NiFeHf₄ in P4/mmm, No. 123 | PET-OMat-S (machine-learned potential) (remark: without LO-TO splitting) | highest zone-center phonon frequency 176 cm-1